DFT results

DFT (r2SCAN) gives interstitial H near the interface of SiO2 on relaxed Si0.75Ge0.25(001) (8.6 Å into the Si0.75Ge0.25 from interface 1, bonded to 2 Si at charge +1, bonded to 1 Si at charge -1) (remark: one site in one model; its depth differs with its charge; the same calculation in HSE06 missed its lab check) a (+1/-1) charge transition level above the VBM of Si0.75Ge0.25 of 0.31 eV.